Simulation summary

| Compound | Space group | Method | Remark | Result |
|---|---|---|---|---|
| Ni2RhPt2 | P4mm, no. 99 | r2SCAN | - | theoretical energy band gap 0.00 eV |
| AcIr2Al3 | P6/mmm, no. 191 | PBE | - | net magnetization 0.00 Bohr magnetons per atom |
| CdHfO3 | R-3, no. 148 | r2SCAN | without LO-TO splitting | highest Γ-point phonon frequency 654 cm-1 |
| YOF | Fddd, no. 70 | r2SCAN | - | net magnetization 0.00 Bohr magnetons per atom |
| PbAs2O6 | P-31m, no. 162 | r2SCAN | - | electronic contribution to the dielectric constant from r2SCAN 4.12 |
| S–Ga in 4 µm of silicon, doped to 1e15 cm⁻³ | - | VASP (PBE, full mesh) | - | E − E_VBM of the first defect level 0.791 eV; last defect level's depth below E_c 0.363 eV; log₁₀ of the dark current density J_dark -18.2 A/cm² |
| BaCu4Se3 | R-3m, no. 166 | r2SCAN | - | net magnetization 0.00 Bohr magnetons per atom |
| CeIrSb | Pnma | r2SCAN | - | net magnetization 0.00 Bohr magnetons per atom |